Simulation summary

ScAu6Zn (space group P4/mmm, tetragonal) by vdW-DF-C09 (remark: doubtful: it includes the strain energy of another functional's geometry) → formation energy -0.33 eV/atom